Computed values

Within GGA-PBEsol, CuPtBa2Sb2 (P-6m2, #187) (+3% biaxial strain in the (0001) plane, other dimensions held) is found to have a calculated band gap of 0.00 eV. Within LDA, Zn2CoY3 (P4/mmm, #123) is found to have a spin polarisation near the Fermi level of -12.02 % and a largest spin moment on one atom of 0.602 μB.